Calculated properties

1. copper (Fm-3m, no. 225), interstitial O paired with Cl substituting for Cu, 108-site supercell, 2.57 Å apart, sharing no host neighbours, O beside 5 Cu: DFT-r2SCAN closest O-Cu contact 1.91 angstrom